Calculated properties

vdW-DF3-opt2 gives a Ni-on-Ge substitution (6-fold site) in monoclinic CaGe2O5 (1 in 8) (remark: doubtful) a computed width of the largest electronic gap close to E_F of 1.344 eV. GAM predicts that a Sb-on-Ge substitution in IrGe2 (iridium germanide) in Fm-3m (1 in 16) has a substitution energy of 0.2 eV.